OH-covered 4H-SiC (0001) face (one OH per topmost silicon atom), F atom (in F5W; bonded to W; accepting an H bond from O; one of 4 alike) of the adsorbed product of the step O-H* + WF6 → O-WF5* + HF, coverage 1.02 per nm² by r2SCAN+rVV10 (remark: an idealized termination; the product may have lower forms) -> interatomic distance between bonded F and W atoms 1.88 Å, acceptor···H separation in the H bond accepted from O–H 1.71 Å, height above the topmost non-hydrogen atom of the adsorbate-free surface 2.0 Å
hydroxylated rutile SnO2(110) with 4.7 terminal and 4.7 bridging OH per nm², F atom (in F5W; bonded to W; accepting an H bond from O; one of 4 alike) of the adsorbed product of the step O-H* + WF6 → O-WF5* + HF, coverage 0.78 per nm² by r2SCAN+rVV10 (remark: the product may have lower forms) -> interatomic distance between bonded F and W atoms 1.88 Å, acceptor···H separation in the H bond accepted from O–H 1.94 Å, height above the topmost non-hydrogen atom of the adsorbate-free surface 2.0 Å
hydroxylated β-Ga2O3(010), with 5.8 terminal OH and 5.8 bridging OH per nm², F atom (in F5W; bonded to W) of the adsorbed product of the step O-H* + WF6 → O-WF5* + HF, coverage 0.73 per nm² by r2SCAN+rVV10 (remark: the product may have lower forms) -> interatomic distance between bonded F and W atoms 1.89 Å, height above the topmost non-hydrogen atom of the adsorbate-free surface 2.3 Å
bare monoclinic ZrO2(-111), F atom (in F4W; bonded to W; one of 2 alike) of the adsorbed product of the step WF5* → WF4* + F* (earlier: WF6 dissociates at its bond to F), coverage 0.75 per nm² by r2SCAN+rVV10 (remark: the product may have lower forms) -> interatomic distance between bonded F and W atoms 1.84 Å, height above the topmost non-hydrogen atom of the adsorbate-free surface 3.3 Å